First-principles data

| formula | case | functional | remark | result |
|---|---|---|---|---|
| In0.5Ga0.5As on InP(001) with F incorporated interstitially at the interface | 1.43 × 10¹⁴ atoms per square centimeter | r2SCAN meta-GGA | - | interstitial site energy in the bulk-like region of InP, referenced to the main interfacial site 0.18 eV; energy change on moving from the main interface site to an interstitial site in the interface 0.00 eV; interstitial site energy in the bulk-like region of In0.5Ga0.5As, referenced to the main interfacial site 0.22 eV |
| Fe substituting for Ga or In at the In0.5Ga0.5As/InP(001) interface | 1.43 × 10¹⁴ atoms per square centimeter | r2SCAN meta-GGA | - | substitutional impurity energy on the indium site in the bulk region of InP, referenced to the principal interface site 0.04 eV; dopant energy when replacing indium in the seventh atomic layer on the InP side, referenced to the principal interface site 0.04 eV; energy on the In site in the third InP atomic layer relative to the main interface site 0.00 eV; energy on the In site in the first atomic layer of InP relative to the main interface site 0.02 eV; dopant energy on the Ga lattice site in the second In0.5Ga0.5As atomic layer from the interface, relative to the primary interface site 0.06 eV; substitutional impurity energy on the indium site in the bulk region of In0.5Ga0.5As, referenced to the principal interface site 0.10 eV |
| Al(001)/GaAs(001) interface with As termination and Mg on the Ga site | 1.56 × 10¹⁴ atoms per square centimeter | r2SCAN meta-GGA | an idealized interface; this method failed its lab check on Si and Ge | substitutional impurity energy on the gallium site in the bulk region of GaAs, referenced to the principal interface site 0.51 eV; relative energy (Ga-site substitution in the 6th GaAs atomic layer vs. main interfacial site) 0.40 eV; energy with respect to the main interfacial site when substituting for gallium in the fourth atomic layer of GaAs 0.28 eV; dopant energy on the Ga lattice site in the second GaAs atomic layer from the interface, relative to the primary interface site 0.00 eV |
| AlAs on GaAs(001) with Cu incorporated interstitially at the interface | 1.56 × 10¹⁴ atoms per square centimeter | r2SCAN meta-GGA | - | interstitial site energy in the bulk-like region of GaAs, referenced to the main interfacial site 0.16 eV; energy change on moving from the main interface site to an interstitial site in the interface 0.00 eV; interstitial site energy in the bulk-like region of AlAs, referenced to the main interfacial site 0.00 eV |
| Sn in place of Ge at the interface of NiGe(101) on Ge(111) | 1.79×10¹⁴ per cm² | r2SCAN meta-GGA | an idealized interface; this method failed its lab check | substitutional impurity energy on the germanium site in the bulk region of NiGe, referenced to the principal interface site 0.54 eV |
| S substituting for Si at the C49-TiSi2(131)/Si(111) interface | 1.3 × 10¹⁴ atoms per square centimeter | r2SCAN meta-GGA | a lone dopant may differ; an idealized interface; this method failed its lab check | energy with respect to the main interfacial site when replacing Si in the silicon interior 2.09 eV; energy at the substitutional site in the sixth Si atomic layer relative to the main interface site 2.23 eV; energy change on moving the impurity from the main interface site to a substitutional site in the third atomic layer of Si 1.03 eV; relative energy when substituting for Si in the first Si atomic layer (main interface site = 0) 0.30 eV; substitutional site energy on the Si site in the first atomic layer of C49-TiSi2, relative to the main interface site 0.00 eV; substitutional impurity energy on the Si site in bulk C49-TiSi2, relative to the main interface site 1.81 eV |
| As substituting for Si at the SiO2/4H-SiC(0001) interface | 1.74 × 10¹⁴ atoms per square centimeter | HSE06 hybrid DFT | energies inside the oxide are probably several eV too high; an idealized interface; this method failed its lab check | energy difference between the impurity substituting for Si in the 4H-SiC bulk region and the impurity at the main interface site (bulk minus interface) -0.02 eV; relative energy of the substitutional impurity on the Si site in the third atomic layer of 4H-SiC, referenced to the main interface site 0.00 eV; substitutional impurity energy on the silicon site in the bulk region of SiO2, referenced to the principal interface site 3.08 eV |
| Cl in an interstitial site at the interface of a CoSi2(001) film with a Si0.5Ge0.5(001) substrate | 1.62 × 10¹⁴ atoms per square centimeter | HSE06 hybrid DFT | the contact is strongly strained; a lone dopant may differ; an idealized interface; the same calculation in r2SCAN failed its lab check | interstitial site energy in the bulk-like region of Si0.5Ge0.5, referenced to the main interfacial site 1.20 eV; energy change on moving from the main interface site to an interstitial site in the interface 0.00 eV; interstitial site energy in the bulk-like region of CoSi2, referenced to the main interfacial site 1.90 eV |
| Fe substituting for Al or Ga at the Al0.5Ga0.5As/GaAs(001) interface | 1.56 × 10¹⁴ atoms per square centimeter | r2SCAN meta-GGA | - | substitutional impurity energy on the gallium site in the bulk region of GaAs, referenced to the principal interface site 0.00 eV; energy with respect to the principal interfacial site when replacing Ga in the eighth atomic plane of GaAs 0.00 eV; energy with respect to the main interfacial site when substituting for gallium in the fourth atomic layer of GaAs 0.00 eV; dopant energy on the Ga lattice site in the second GaAs atomic layer from the interface, relative to the primary interface site 0.01 eV; energy on the Al site in the first atomic layer of Al0.5Ga0.5As relative to the main interface site 0.01 eV; energy on the Ga site in the first atomic layer of Al0.5Ga0.5As relative to the main interface site 0.00 eV |
| In0.25Ga0.75As on (001) GaAs with N substitution for As at the interface | 1.56 × 10¹⁴ atoms per square centimeter | HSE06 hybrid DFT | - | substitutional impurity energy on the arsenic site in the bulk region of GaAs, referenced to the principal interface site 0.15 eV; energy on the As site in the first atomic layer of In0.25Ga0.75As relative to the main interface site 0.00 eV; substitutional impurity energy on the arsenic site in the bulk region of In0.25Ga0.75As, referenced to the principal interface site 0.00 eV |
| Te substituting for Si at the Si(001)/SiO2 interface (dimer-containing model) | 1.69 × 10¹⁴ atoms per square centimeter | HSE06 hybrid DFT | another sort of site lies lower; energies inside the oxide are probably several eV too high; a lone dopant may differ; an idealized interface; this method failed its lab check | energy with respect to the main interfacial site when replacing Si in the silicon interior 0.36 eV; energy change on moving the impurity from the main interface site to a substitutional site in the third atomic layer of Si 0.00 eV; relative energy of the impurity substituting for O at the interface, referenced to the main interface site -1.18 eV; substitutional impurity energy on the silicon site in the bulk region of SiO2, referenced to the principal interface site 5.65 eV |
| In in place of Ge or Si at the interface of Ge on Si(111) | 1.95×10¹⁴ per cm² | r2SCAN meta-GGA | - | ΔE (substituting for Ge in Ge atomic layer 2, relative to the main interface site) 0.00 eV; energy with respect to the main interfacial site when replacing Ge in the germanium interior -0.05 eV |